Computed values

crystal & space group & system & method & result \\
\hline
AgSnSb & F-43m, No. 216 & uniaxial [001] strain of +2.25% & PET-OMat-S+D3(BJ) (machine-learned potential) & lowest optical phonon at the zone centre (negative if imaginary) 62.65 cm⁻¹ \\
SrAl2H2 & P-3m1, No. 164 & with the lattice vectors of SrGa2H2 & r²SCAN-L & density of states within about 0.2 eV of the Fermi level 0.064 states/eV per atom \\
Mg2CdZn2O5 & R3m, No. 160 & - & HSEsol+SOC & volume 12.4 Å³/atom \\
TiTaSi3C5 & P3m1 & - & SevenNet-0 (machine-learned potential) & volume 11.6 Å³/atom \\